BaMg2O3 (Cmc21) was studied in r2SCAN meta-GGA, where its shear modulus μ equals 37 GPa and its modulus of elasticity equals 98 GPa.